Calculated properties

Formula & System & Theory & Remark & Result \\
\hline
TiN (titanium(III) nitride) & W–vacancy pair moving on the Ti sublattice, path: the lowest for long-range travel & PBEsol & a rival form or path lies close; not checked against measurements & migration barrier at a hydrostatic volumetric strain of -1.5% 4.879 eV; migration barrier at a hydrostatic volumetric strain of +1.5% 4.482 eV; migration energy at +2% biaxial strain in the (001) plane for the most favorable orientation 3.909 eV; activation energy for migration in the most favorable orientation, uniaxially stressed along [100] to -1% strain 4.591 eV; activation energy for migration in the most favorable orientation, uniaxially stressed along [100] to +1% strain 4.525 eV \\
the gas-phase dissociative ionization e⁻ + Mo(tBu)F5 → Mo(tBu)F4 + F⁺ + 2 e⁻ & - & B2GP-PLYP-D3(BJ)//ωB97X-D3(BJ) & not checked against measurements & 0 K thermochemical threshold energy 20.69 eV \\
solid C8H22Cl2Ge3N2 (SMILES [CH3][Ge]([CH3])([CH3])[N]1CC[N]([Ge]([CH3])([CH3])[CH3])[Ge]1([Cl])[Cl]) & molecular crystal, space group Pbcn, 4 formula units per primitive cell, hypothetical packing copied from the Si analogue & r2SCAN-D4//rev-vdW-DF2 & the same calculation in rev-vdW-DF2 missed its lab check on differences between like compounds & magnitude of the static lattice energy (vibrations neglected) 96.8 kJ/mol; Δ_subH at 298 K (approximated by static Δ_subE − 2RT) 91.9 kJ/mol; D4 London dispersion contribution to the sublimation energy (no vibrations) 65.5 kJ/mol \\
amorphous In-Ga-Zn oxide (In:Ga:Zn = 2:1:3) & O atom (bonded to 1 In and 3 Zn at 1.95 to 2.19 Å), defect-free, quenched sample 2 & LAK on r2SCAN geometries & such values missed their lab check; a learned potential made the glass & ¹⁷O NMR quadrupolar coupling parameter C_Q -1.12 MHz \\